Simulation summary

Calculations on MoO₂F₂* → MoOF₂* + O* on Mo(110) precovered with 10.7 F/nm² (in-plane cell area 1.12 nm²) with rev-vdW-DF2 (remark: this method missed its lab check on clean surfaces' barriers; the layer has a lower arrangement that the search missed; the layer rearranges into a higher form than its reference, and a lower one may exist; only an estimate, as no saddle converged) yield a saddle-point energy with respect to the gaseous reactant of -2.82 eV.

With rev-vdW-DF2, we obtain for the reaction Rh(CH2CHCHCH2)(Cp)* → Rh(CH2CHCHCH)(Cp)* + H* on Rh(111) precovered with 7.6 CO per nm² (1.57 nm² cell) (remark: this method missed its lab check on clean surfaces' barriers; only an estimate, as no saddle converged) a saddle-point energy with respect to the gaseous reactant of -1.54 eV.